{"compound": "Si (silicon)", "system": "Ge on a lattice site next to B on a lattice site, charge -1, C3v symmetry, local vibrational mode: the 2nd highest of 2", "method": "r²SCAN", "ν_harm [cm⁻¹]": 567, "harmonic vibrational frequency (64-site supercell, single k-point) [cm⁻¹]": 547, "harmonic wavenumber ν̃ after ¹¹B → ¹⁰B isotope substitution of the defect boron atom [cm⁻¹]": 590}
{"compound": "α-cristobalite SiO2(101) surface with 4.9 single silanol groups per nm²", "system": "band of the rock of CH2 bonded to C and Si (mixed with the rock of CH3 bonded to C; rock of CH2 bonded to two C; one mode per cell) at the reacting site after the step O-H* + Si(nPr)Cl3 → O-Si(nPr)Cl2* + HCl, cell area 1.6 nm²", "method": "rev-vdW-DF2", "remark": "such values missed their lab check in r2SCAN+rVV10; the product may have lower forms", "ν̃_harm [cm⁻¹]": 796}